First-principles data

When pyrite-type CdS2 in Pa-3 is calculated with r2SCAN+rVV10, the density is 4.66 g/cm³, the energy above competing phases is 20 meV/atom and the cohesive energy is 3.00 eV/atom.
When Al24Ti7Sr in P4/mmm is calculated with r²SCAN, the density is 3.39 g/cm³, the energy above competing phases is 103 meV/atom, the cohesive energy is 4.09 eV/atom and the states at Fermi level is 0.44 per eV per atom.
In experiments on Tl2Ba2CuO6 (I4/mmm), the density is 8.06 g/cm³. When Tl-2201 (TBCCO-2201) in I4/mmm is calculated with r²SCAN, the density is 7.95 g/cm³, the energy above competing phases is 0 meV/atom, the cohesive energy is 4.25 eV/atom and the states at Fermi level is 0.06 per eV per atom.
When Al2InN3 in Cmc21 is calculated with r²SCAN, the density is 4.89 g/cm³, the energy above competing phases is 42 meV/atom and the cohesive energy is 5.07 eV/atom.
We ran r²SCAN on Pb3ZnNb2O9 (PZN) in Cm and found that its density is 8.25 g/cm³, its energy above competing phases is 32 meV/atom and its cohesive energy is 5.31 eV/atom.
We ran r²SCAN on GaSrSbO5 in C2/c and found that its density is 5.54 g/cm³, its energy above competing phases is -8 meV/atom and its cohesive energy is 4.90 eV/atom.
We ran r2SCAN+rVV10 on NO2NbF6 in Cmmm and found that its density is 3.24 g/cm³, its energy above competing phases is -67 meV/atom and its cohesive energy is 4.55 eV/atom.
When YKSiS4 in P21 is calculated with r²SCAN, the density is 2.72 g/cm³, the energy above competing phases is -38 meV/atom and the cohesive energy is 4.71 eV/atom.